Relaxed structures from a DFT study of Zn on Ga's site at the perfect basal screw dislocation in GaN (P63mc)

They can include metastable forms and reference structures, such as a clean host or a free molecule. Learned potentials proposed many of the starting structures, and made any amorphous part.

The defect in the dipole's cell (Ga287N288Zn, charge -1), relaxed in r2SCAN:
576
Lattice="16.6421 -15.5336 1.5917 16.5744 15.5336 -1.592 0 0 12.7345" pbc="T T T"
N 23.272 7.445 -0.686
Ga 10.372 8.083 -0.626
N 12.202 7.45 -0.474
Ga 21.427 8.09 -0.516
N 21.438 10.045 -0.495
Ga 12.217 10.663 -0.487
N 21.428 4.877 -0.407
Ga 12.225 5.503 -0.418
N 17.807 7.438 -0.41
Zn 15.898 8.097 -0.398
N 15.9 10.118 -0.401
Ga 17.724 10.677 -0.397
N 15.905 4.863 -0.314
Ga 17.74 5.528 -0.327
N 17.745 12.644 -0.321
Ga 15.896 13.25 -0.298
N 12.203 2.256 -0.185
Ga 21.398 2.929 -0.246
N 17.723 2.27 -0.136
Ga 15.892 2.926 -0.146
N 15.928 -0.323 0.137
Ga 17.755 0.33 0.112
N 21.445 -0.321 0.203
Ga 12.242 0.317 0.181
N 3.862 2.276 0.209
Ga 29.743 2.909 0.195
N 17.768 -2.906 0.324
Ga 15.929 -2.268 0.3
Ga 23.25 0.351 0.275
N 25.999 2.248 0.35
N 12.247 -2.92 0.39
Ga 21.461 -2.271 0.419
N 10.431 -0.326 0.379
Ga 10.414 -2.269 0.533
N 23.297 -2.894 0.63
Ga 7.612 2.904 0.563
N 7.612 4.853 0.612
Ga 26.049 5.49 0.629
N 10.405 -5.5 0.654
Ga 23.309 -4.849 0.656
N 27.01 -5.497 0.941
Ga 6.698 -4.849 0.939
Ga 24.201 8.085 0.885
N 6.693 -2.893 0.965
Ga 24.215 2.905 1.032
N 24.22 4.854 0.982
Ga 9.447 5.492 0.965
N 9.427 7.444 0.951
Ga 27.023 -2.271 1.062
N 20.517 7.464 1.1
Ga 13.151 8.081 1.127
N 13.135 10.037 1.112
Ga 20.5 10.677 1.113
N 28.852 -2.917 1.204
Ga 4.854 -2.273 1.175
N 27.035 -0.324 1.217
N 9.394 2.247 1.243
N 13.141 4.849 1.198
Ga 20.494 5.519 1.186
Ga 18.656 8.091 1.163
N 18.668 10.049 1.187
Ga 14.983 10.671 1.179
Ga 6.646 0.35 1.318
N 18.665 4.865 1.276
Ga 14.981 5.52 1.265
N 14.94 7.43 1.251
N 14.97 12.637 1.286
Ga 18.659 13.266 1.277
N 4.84 -0.319 1.391
Ga 28.847 0.316 1.413
N 20.468 2.272 1.386
Ga 13.137 2.913 1.397
Ga 18.643 2.925 1.433
N 32.536 -0.32 1.457
Ga 1.147 0.322 1.481
N 14.968 2.265 1.461
N 15.001 -13.264 1.724
N 18.685 -0.319 1.73
Ga 15 0.324 1.711
Ga 20.507 0.34 1.745
Ga 18.68 -12.615 1.753
N 13.176 -0.326 1.789
N 28.81 2.263 1.777
Ga 4.796 2.926 1.84
N 18.698 -10.662 1.912
Ga 15.015 -10.034 1.921
N 15.009 -2.912 1.907
Ga 18.691 -2.266 1.908
Ga 26.984 2.906 1.944
N 13.18 -10.675 1.987
Ga 20.535 -10.022 1.999
N 15.009 -8.082 1.993
Ga 18.695 -7.44 2.009
N 18.697 -5.49 2
Ga 15.009 -4.86 1.994
N 20.529 -2.903 2.012
Ga 13.171 -2.272 1.955
N 24.293 -0.312 2.02
Ga 9.447 0.32 1.961
N 6.591 2.243 2.026
N 20.533 -8.073 2.095
Ga 13.168 -7.449 2.061
N 13.172 -5.501 2.076
Ga 20.538 -4.855 2.073
N 9.466 -8.091 2.235
N 9.465 -2.907 2.167
Ga 24.248 -2.257 2.231
N 26.995 4.851 2.18
Ga 6.665 5.49 2.193
Ga 24.237 -7.448 2.301
N 24.24 -5.493 2.27
Ga 9.472 -4.857 2.259
N 7.636 -5.492 2.509
Ga 26.082 -4.858 2.519
Ga 7.641 -2.256 2.546
N 23.275 7.445 2.501
N 26.069 -2.906 2.612
N 10.386 4.85 2.598
Ga 23.268 5.492 2.585
Ga 10.364 8.084 2.558
N 12.191 7.452 2.714
Ga 21.434 8.094 2.67
N 21.44 10.048 2.69
Ga 12.214 10.664 2.693
N 3.926 -2.9 2.768
Ga 29.779 -2.274 2.823
N 7.689 -0.312 2.757
Ga 26.052 0.317 2.817
N 23.196 2.243 2.753
Ga 10.381 2.91 2.833
N 21.43 4.877 2.777
Ga 12.223 5.505 2.762
N 17.74 7.459 2.777
Ga 15.888 8.086 2.771
N 15.9 10.044 2.784
Ga 17.736 10.675 2.782
Ga 21.399 2.929 2.937
N 15.907 4.856 2.874
Ga 17.737 5.513 2.855
N 17.736 12.633 2.862
Ga 15.895 13.264 2.885
N 2.079 -0.313 3.049
N 29.78 -0.32 2.99
Ga 3.902 0.338 3.032
N 12.204 2.26 3
N 17.724 2.269 3.048
Ga 15.892 2.917 3.038
Ga 31.608 0.316 3.065
N 17.758 -13.26 3.322
Ga 15.926 -12.623 3.331
N 15.928 -0.321 3.321
Ga 17.756 0.329 3.296
N 21.444 -0.32 3.387
Ga 12.242 0.319 3.365
N 3.862 2.276 3.392
Ga 29.743 2.909 3.378
N 15.938 -10.671 3.499
Ga 17.774 -10.027 3.51
N 17.768 -2.905 3.508
Ga 15.929 -2.268 3.483
Ga 23.25 0.351 3.459
N 25.999 2.248 3.534
N 21.463 -10.657 3.592
Ga 12.252 -10.036 3.603
N 17.771 -8.077 3.593
Ga 15.931 -7.444 3.585
N 15.934 -5.495 3.588
Ga 17.772 -4.854 3.583
N 12.247 -2.92 3.574
Ga 21.461 -2.27 3.603
N 10.431 -0.325 3.562
N 12.241 -8.085 3.661
Ga 21.465 -7.442 3.702
N 21.468 -5.49 3.681
Ga 12.244 -4.866 3.673
Ga 10.414 -2.268 3.717
Ga 7.612 2.904 3.746
Ga 10.399 -7.451 3.813
N 10.405 -5.5 3.838
Ga 23.309 -4.848 3.839
N 23.297 -2.893 3.813
N 7.612 4.853 3.795
Ga 26.05 5.49 3.813
N 23.3 -8.09 3.872
N 27.008 -5.497 4.125
Ga 6.7 -4.848 4.123
N 6.694 -2.892 4.149
Ga 9.446 5.492 4.148
N 9.424 7.444 4.137
Ga 24.204 8.086 4.069
Ga 27.021 -2.271 4.245
Ga 24.215 2.904 4.216
N 24.221 4.853 4.166
N 20.503 7.463 4.276
Ga 13.138 8.083 4.304
N 13.136 10.035 4.294
Ga 20.503 10.679 4.296
N 28.85 -2.917 4.389
Ga 4.855 -2.272 4.359
N 27.035 -0.324 4.401
N 9.393 2.248 4.427
N 13.147 4.86 4.381
Ga 14.986 5.509 4.445
Ga 20.498 5.516 4.369
N 14.977 7.455 4.387
Ga 18.657 8.096 4.356
N 18.666 10.048 4.37
Ga 14.978 10.672 4.371
Ga 6.646 0.35 4.502
N 18.664 4.872 4.457
N 14.974 12.626 4.463
Ga 18.657 13.265 4.46
N 4.84 -0.319 4.574
N 32.537 -0.315 4.642
Ga 28.848 0.315 4.596
N 14.968 2.267 4.646
N 20.467 2.274 4.57
Ga 13.138 2.916 4.581
Ga 18.643 2.925 4.616
Ga 1.148 0.326 4.665
N 15.001 -13.264 4.908
Ga 18.68 -12.615 4.935
N 18.685 -0.318 4.914
Ga 15 0.324 4.895
Ga 20.507 0.341 4.929
N 13.176 -0.325 4.973
N 28.811 2.262 4.961
Ga 4.795 2.925 5.024
N 18.698 -10.662 5.096
Ga 15.015 -10.034 5.104
N 15.009 -2.911 5.091
Ga 13.171 -2.272 5.139
Ga 18.691 -2.266 5.092
Ga 9.447 0.321 5.145
Ga 26.984 2.906 5.127
N 13.18 -10.676 5.171
Ga 20.535 -10.022 5.182
N 15.009 -8.082 5.177
Ga 13.168 -7.449 5.245
Ga 18.694 -7.44 5.192
N 18.697 -5.49 5.183
Ga 15.009 -4.859 5.178
N 20.529 -2.903 5.195
N 24.293 -0.312 5.204
N 6.591 2.242 5.209
N 20.533 -8.073 5.279
N 13.172 -5.5 5.259
Ga 20.538 -4.854 5.256
N 9.468 -8.091 5.419
Ga 9.473 -4.856 5.443
N 9.466 -2.906 5.351
Ga 24.247 -2.256 5.415
N 26.996 4.85 5.364
Ga 6.664 5.49 5.377
Ga 24.234 -7.448 5.486
N 24.239 -5.492 5.454
N 7.637 -5.492 5.693
Ga 26.081 -4.857 5.703
Ga 7.642 -2.256 5.73
N 23.271 7.445 5.681
Ga 10.367 8.083 5.74
N 26.068 -2.905 5.796
N 10.389 4.851 5.781
Ga 23.269 5.491 5.768
N 7.689 -0.312 5.941
N 23.196 2.243 5.936
N 12.203 7.452 5.892
Ga 21.429 8.093 5.852
N 21.438 10.047 5.872
Ga 12.213 10.665 5.88
N 3.924 -2.9 5.95
Ga 29.779 -2.276 6.005
Ga 26.052 0.317 6.001
Ga 10.381 2.91 6.016
N 21.43 4.878 5.96
Ga 12.224 5.503 5.95
Ga 17.739 5.512 6.043
N 17.741 7.461 5.959
Ga 15.897 8.093 5.968
N 15.901 10.046 5.966
Ga 17.738 10.678 5.97
N 17.736 12.633 6.045
Ga 21.399 2.929 6.121
N 15.905 4.864 6.054
Ga 15.895 13.262 6.069
N 2.079 -0.315 6.231
N 29.783 -0.323 6.173
Ga 3.902 0.337 6.215
Ga 31.608 0.319 6.249
N 12.205 2.262 6.183
N 17.723 2.273 6.231
Ga 15.891 2.919 6.222
N 17.758 -13.258 6.506
Ga 15.925 -12.622 6.514
N 15.928 -0.32 6.505
Ga 12.242 0.32 6.549
Ga 17.755 0.331 6.48
N 21.444 -0.32 6.57
Ga 23.25 0.351 6.643
N 3.861 2.275 6.576
Ga 29.742 2.91 6.562
N 15.938 -10.67 6.683
Ga 17.774 -10.027 6.693
N 17.768 -2.905 6.692
Ga 15.929 -2.267 6.667
N 10.432 -0.324 6.746
N 25.999 2.248 6.717
N 21.463 -10.657 6.776
Ga 12.253 -10.036 6.786
N 12.242 -8.085 6.844
N 17.771 -8.077 6.777
Ga 15.931 -7.444 6.768
N 15.934 -5.495 6.771
Ga 17.772 -4.854 6.766
N 12.247 -2.92 6.758
Ga 21.461 -2.27 6.787
Ga 21.464 -7.442 6.885
N 21.467 -5.49 6.865
Ga 12.245 -4.866 6.857
Ga 10.414 -2.268 6.901
Ga 7.612 2.904 6.93
Ga 10.4 -7.451 6.996
N 10.406 -5.5 7.021
Ga 23.308 -4.848 7.023
N 23.296 -2.893 6.997
N 7.613 4.853 6.978
Ga 26.05 5.49 6.996
N 23.298 -8.09 7.056
N 27.01 -5.498 7.308
Ga 6.7 -4.848 7.306
N 6.692 -2.892 7.332
N 24.221 4.853 7.349
Ga 9.446 5.492 7.332
N 9.424 7.444 7.316
Ga 24.202 8.086 7.251
Ga 27.021 -2.271 7.428
Ga 24.215 2.904 7.4
Ga 4.854 -2.272 7.542
N 14.976 7.456 7.549
N 20.503 7.463 7.457
Ga 13.137 8.084 7.494
Ga 18.657 8.096 7.549
N 13.136 10.036 7.477
Ga 20.503 10.678 7.482
N 28.852 -2.918 7.571
N 27.036 -0.324 7.584
N 9.393 2.247 7.61
N 13.147 4.86 7.567
N 18.665 4.872 7.639
Ga 14.986 5.51 7.636
Ga 20.498 5.516 7.554
N 18.665 10.048 7.553
Ga 14.977 10.672 7.563
N 14.973 12.627 7.644
Ga 18.657 13.265 7.646
Ga 6.646 0.35 7.685
N 4.84 -0.319 7.758
N 32.536 -0.317 7.824
Ga 1.148 0.325 7.848
Ga 28.848 0.315 7.78
N 14.968 2.267 7.828
N 20.467 2.274 7.753
Ga 13.137 2.917 7.766
Ga 18.642 2.926 7.802
N 15.001 -13.263 8.092
Ga 18.68 -12.614 8.12
N 18.685 -0.318 8.097
Ga 15 0.324 8.079
Ga 20.507 0.341 8.113
N 28.811 2.262 8.144
N 13.176 -0.325 8.156
Ga 4.795 2.925 8.208
N 18.698 -10.662 8.279
Ga 15.015 -10.033 8.288
N 15.009 -2.912 8.274
Ga 13.171 -2.272 8.323
Ga 18.691 -2.266 8.275
Ga 9.448 0.321 8.329
Ga 26.984 2.906 8.311
N 13.18 -10.675 8.354
Ga 20.535 -10.022 8.366
N 15.009 -8.082 8.36
Ga 13.168 -7.449 8.429
Ga 18.694 -7.44 8.376
N 13.172 -5.501 8.443
N 18.697 -5.49 8.367
Ga 15.009 -4.86 8.361
Ga 20.538 -4.855 8.44
N 20.529 -2.903 8.379
N 24.293 -0.312 8.387
N 6.591 2.242 8.393
N 20.533 -8.073 8.463
N 9.465 -2.906 8.534
N 26.996 4.85 8.547
N 9.467 -8.091 8.601
N 24.239 -5.493 8.636
Ga 9.472 -4.857 8.626
Ga 24.247 -2.256 8.599
Ga 6.665 5.49 8.56
Ga 24.235 -7.448 8.668
N 7.637 -5.492 8.875
Ga 26.081 -4.857 8.887
Ga 7.641 -2.256 8.914
N 23.274 7.444 8.862
Ga 10.363 8.084 8.922
N 26.068 -2.905 8.978
N 10.387 4.85 8.964
Ga 23.269 5.491 8.952
Ga 21.433 8.093 9.034
N 3.924 -2.9 9.134
N 7.689 -0.312 9.124
N 23.196 2.242 9.12
N 21.43 4.876 9.143
Ga 12.224 5.506 9.137
N 12.19 7.452 9.068
N 17.74 7.46 9.142
N 15.899 10.044 9.147
N 21.439 10.047 9.055
Ga 12.213 10.665 9.067
Ga 29.779 -2.276 9.19
Ga 26.052 0.318 9.185
Ga 10.381 2.909 9.2
N 15.907 4.856 9.235
Ga 17.737 5.513 9.229
Ga 15.888 8.087 9.165
Ga 17.735 10.675 9.159
N 17.735 12.633 9.229
Ga 21.399 2.929 9.306
Ga 15.894 13.265 9.253
N 2.079 -0.315 9.414
N 29.783 -0.323 9.357
Ga 3.902 0.338 9.399
Ga 31.608 0.32 9.433
N 12.204 2.259 9.366
N 17.723 2.269 9.414
Ga 15.892 2.919 9.407
N 17.757 -13.259 9.689
Ga 15.925 -12.621 9.698
N 15.928 -0.322 9.688
Ga 12.242 0.318 9.733
Ga 17.755 0.329 9.663
Ga 29.742 2.91 9.746
N 21.445 -0.321 9.754
Ga 23.25 0.351 9.826
N 3.861 2.275 9.759
N 15.938 -10.67 9.866
Ga 17.774 -10.027 9.877
Ga 17.772 -4.854 9.95
N 12.247 -2.92 9.941
N 17.768 -2.905 9.875
Ga 15.929 -2.268 9.851
N 10.431 -0.325 9.93
N 25.999 2.248 9.9
N 21.463 -10.657 9.959
Ga 12.252 -10.035 9.97
N 12.241 -8.085 10.028
N 17.771 -8.077 9.961
Ga 15.931 -7.444 9.952
N 15.934 -5.495 9.955
N 21.468 -5.49 10.048
Ga 12.244 -4.866 10.04
Ga 21.461 -2.271 9.97
Ga 21.465 -7.442 10.069
Ga 10.414 -2.268 10.084
Ga 7.612 2.904 10.114
N 23.3 -8.09 10.239
Ga 10.399 -7.451 10.18
N 10.405 -5.5 10.205
Ga 23.309 -4.849 10.207
N 23.297 -2.893 10.18
N 7.613 4.853 10.162
Ga 26.049 5.49 10.18
Ga 24.201 8.085 10.435
N 27.008 -5.497 10.49
Ga 6.7 -4.848 10.489
N 6.693 -2.892 10.515
N 24.22 4.853 10.533
Ga 9.447 5.492 10.516
N 9.427 7.444 10.502
Ga 27.021 -2.271 10.612
Ga 24.214 2.904 10.583
N 20.514 7.463 10.633
Ga 4.854 -2.272 10.726
N 13.143 4.851 10.75
Ga 20.494 5.518 10.736
N 14.938 7.433 10.684
Ga 13.147 8.082 10.672
Ga 18.656 8.09 10.741
N 13.134 10.038 10.659
N 18.668 10.048 10.736
Ga 20.5 10.677 10.665
N 28.85 -2.917 10.753
N 27.036 -0.324 10.767
N 9.393 2.247 10.794
N 18.666 4.863 10.818
Ga 14.982 5.525 10.814
Ga 14.982 10.671 10.755
N 14.968 12.639 10.821
Ga 18.659 13.266 10.83
N 4.84 -0.318 10.941
Ga 6.646 0.35 10.869
N 20.468 2.272 10.937
Ga 13.137 2.914 10.949
N 32.538 -0.314 11.006
Ga 1.149 0.327 11.032
Ga 28.848 0.316 10.964
N 14.968 2.265 11.012
Ga 18.642 2.924 10.984
N 15.001 -13.262 11.275
Ga 18.68 -12.613 11.303
N 13.177 -0.327 11.339
N 18.685 -0.319 11.281
Ga 15.001 0.324 11.263
Ga 20.508 0.34 11.296
N 28.81 2.263 11.327
Ga 4.796 2.926 11.391
N 13.18 -10.675 11.538
N 18.698 -10.662 11.463
Ga 15.015 -10.033 11.472
Ga 20.535 -10.022 11.55
N 15.009 -8.082 11.544
Ga 15.009 -4.86 11.545
N 15.009 -2.912 11.458
Ga 13.171 -2.273 11.506
Ga 18.691 -2.266 11.459
Ga 9.447 0.321 11.513
Ga 26.984 2.906 11.495
N 20.533 -8.073 11.646
Ga 13.168 -7.449 11.612
Ga 18.695 -7.44 11.56
N 13.172 -5.501 11.627
N 18.697 -5.49 11.55
Ga 20.538 -4.855 11.624
N 20.529 -2.903 11.563
N 24.293 -0.312 11.571
N 6.591 2.243 11.576
N 9.465 -2.907 11.717
N 26.995 4.851 11.731
Ga 6.665 5.489 11.744
N 9.466 -8.091 11.785
N 24.24 -5.493 11.821
Ga 9.472 -4.857 11.81
Ga 24.248 -2.257 11.783
Ga 24.237 -7.448 11.853
N 7.636 -5.493 12.059
Ga 26.082 -4.858 12.071
Ga 7.641 -2.256 12.098
N 10.387 4.85 12.148
Ga 23.267 5.492 12.135
N 26.069 -2.905 12.162
N 3.925 -2.9 12.317
N 7.689 -0.312 12.308
N 23.195 2.243 12.303
Ga 29.778 -2.273 12.372
Ga 26.052 0.317 12.369
Ga 10.382 2.909 12.383
N 29.78 -0.319 12.541
N 2.08 -0.312 12.596
Ga 3.902 0.338 12.582
Ga 31.609 0.315 12.618
N 17.758 -13.258 12.872
Ga 15.925 -12.622 12.882
N 15.938 -10.67 13.05
N 21.463 -10.657 13.143
Ga 17.774 -10.028 13.061
N 17.771 -8.077 13.144
Ga 15.931 -7.444 13.136
N 15.934 -5.495 13.138
Ga 17.772 -4.855 13.134
Ga 12.252 -10.036 13.154
N 12.241 -8.085 13.211
N 21.468 -5.49 13.232
Ga 12.244 -4.866 13.224
Ga 21.466 -7.443 13.253
N 23.3 -8.09 13.423
Ga 10.399 -7.452 13.364
